DFT results

## ordered AlAs₀.₇₅Sb₀.₂₅ (010) surface (space group Cm), 10.4 Å slab
HSE06@PBE results
CBM depth below vacuum: 4.22 eV

## GeC (space group P6₃/mmc), two-dimensional crystal, 2 layers thick
HSE06 hybrid DFT results
CBM depth below vacuum: 3.53 eV